First-principles data

NiSi2 (space group Fm-3m), F in an interstitial position (F(i)), p(HF) = p(H2) = 1 bar, assuming no compound formation | r2SCAN (remark: not checked against measurements) | log10 of the solubility in F atoms per host atom (100 °C): -37.9 | log10 of the solubility in F atoms per host atom (400 °C): -23.0 | log10 of the solubility in F atoms per host atom (800 °C): -16.0
Nb4N3 (space group I4/mmm), F in an interstitial position (F(i)), F on the N site with the host atom pushed off it, p(F2) = 1 bar, assuming no compound formation | PBEsol on rescaled r²SCAN geometries (remark: not checked against measurements; the lowest interstitial has a host atom off its site, which may take a high barrier to reach; beyond the dilute limit, so only a formal value) | log10 of the solubility in F atoms per host atom (100 °C): 9.3 | log10 of the solubility in F atoms per host atom (400 °C): 3.4 | log10 of the solubility in F atoms per host atom (800 °C): 0.8
Os (space group P63/mmc), interstitial F, under 1 bar each of HF and H2, if no compound forms | r2SCAN (remark: not checked against measurements) | log10 of the solubility in F atoms per host atom (100 °C): -109.1 | log10 of the solubility in F atoms per host atom (400 °C): -62.7 | log10 of the solubility in F atoms per host atom (800 °C): -41.1
RuO2 (space group P42/mnm), interstitial F, under 1 bar of F2, if no compound forms | PBEsol on rescaled r²SCAN geometries (remark: not checked against measurements; run without spin, though r2SCAN would give the crystal moments) | log10 of the solubility in F atoms per host atom (100 °C): -27.7 | log10 of the solubility in F atoms per host atom (400 °C): -17.1 | log10 of the solubility in F atoms per host atom (800 °C): -12.0